Calculated properties

Within r²SCAN, Al$_{6}$Cu$_{2}$IrCo$_{5}$ (Pm, no. 6) is found to have a magnetization M of 0.53 μB per atom.

InZnRhZr (F-43m, no. 216) was studied in HSE, where its mean density of states in a window of roughly ±0.4 eV centred on E$_{F}$ equals 0.327 states/eV per atom.

Within r²SCAN, a neutral Rh vacancy in Sr2Rh3Pt (R-3m) (24-atom cell, from the pure elements) is found to have a formation energy of 1.18 eV.

Within GGA-PBEsol, the (11-20) NiFe$_{2}$Mn surface (P-6m2, no. 187) (3.7 Å film) (remark: doubtful: the cells may differ in a second way, such as a distortion that only some of them made, so their differences needn't come from the stated change) is found to have a WF of 4.27 eV.

Within HSE, a neutral vacant As site (site 2 of 4) in MoTa$_{3}$As$_{4}$P$_{4}$ (Cm, no. 8) (36-atom cell, from the pure elements) (remark: doubtful: it includes the strain energy of another functional's geometry) is found to have a formation energy of 1.55 eV.

A Bi-on-Al substitution in B2 AlIr (1 in 16) was studied in v2-sregTM, where its mean density of states in a window of roughly ±0.4 eV centred on E$_{F}$ equals 0.517 states/eV per atom.

Within GGA-PBEsol, the (110) CuAgSc$_{4}$ surface (P4/mmm, no. 123) (9.1 Å film) is found to have a magnetization M of 0.00 μB per atom.

Within WC, BaPdGe (P213) (remark: doubtful: it includes the strain energy of another functional's geometry) is found to have a ΔH$_{f}$ of -0.82 eV per atom.

Within HSE, the (10-10) surface of PdNi2 (P-3m1) (4.5 Å film) is found to have a theoretical band gap of 0.00 eV.

Au$_{9}$Ti (C2/m, no. 12) was studied in MACE-MPA-0 (machine-learned potential), where its ΔH$_{f}$ equals -0.12 eV per atom.

the (10-10) Cu$_{5}$Ni surface (P-3m1, no. 164) (8.7 Å film) was studied in PET-OMat-S (machine-learned potential), where its γ$_{surf}$ equals 1.75 J/m².

Within r²SCAN, a Ge-on-P substitution (next to 2 Ga and 2 In) in ordered In$_{0.6}$Ga$_{0.4}$P$_{0.4}$As$_{0.6}$ (Cm, no. 8) (1 in 6) is found to have a ΔE$_{sub}$ of 1.43 eV.

Within r²SCAN, Zr5SeO7 (R3m) is found to have a ΔH$_{f}$ of -2.95 eV per atom.

the (100) ordered Mg$_{0.5}$Zn$_{0.5}$O surface (Pmma, no. 51) (10.6 Å film) was studied in LDA, where its VBM depth below vacuum equals 5.53 eV.

Within HSE, GaBi2 (I4/mmm) is found to have a mean density of states in a window of roughly ±0.2 eV centred on E$_{F}$ of 0.381 states/eV per atom and a ⟨v$_{F}$⟩ of 12.18 10⁵ m/s.

VWO$_{4}$ (Pbcn, no. 60) was studied in r²SCAN (remark: not the ground state), where its mean atomic volume equals 10.5 Å³ per atom.